HfTiSnS6 [R3] by N12-SX => calculated smallest direct gap 1.635 eV, hole mass (harmonic mean over directions) 0.749 m_e
(110)-oriented Mg1 Sc1 Zr2 surface [P4mm], 4.5 Å slab by HSE03 => work function 3.52 eV
Ca6 O8 Ti1 [Fm-3m], neutral O vacancy (6-fold site), supercell of 30 atoms by revPBE0 => calculated widest gap near the Fermi level 3.249 eV, calculated gap between filled and empty levels 2.278 eV
A15 W3Si [Pm-3n], Si-site Zn, 1-in-8 replacement by r²SCAN => lattice constant a 4.917 Å, mean distance from the doped site to its 12 nearest neighbours 2.759 Å, change in volume per atom 0.193 %
Ca1 Se2 Y1 [P4/mmm], Se-site S (next to 4 Ca and 2 Y), dopant: S, 12.5% by DFT-LDA => density of states within about 0.4 eV of the Fermi level 0.318 states/eV per atom
Bi1 Fr1 Zn1, slab model of the (11-20) surface, approximately 9 Å thick, with Sb on the outermost Bi sites by BEEF-vdW => calculated smallest direct gap 0.787 eV
Rh3Al4 [R-3m], (10-11) surface, 10.7 Å film by HISS (remark: doubtful: it includes the strain energy of another functional's geometry) => surface energy 2.00 J/m2
La1 Na1 Ni1 O6 W1 [P2_1/m], neutral O vacancy (site 2 of 4), supercell of 40 atoms by GGA-PBEsol => net spin moment of the cell 6 μB, largest spin moment on one atom 1.467 μB